Calculated properties

La6CuSe5 (C2/m) by r2SCAN+rVV10 → formation energy -1.90 eV per atom
monoclinic C6H11Cl13N2Zn6 (C2) by r2SCAN+rVV10 → formation energy -0.79 eV per atom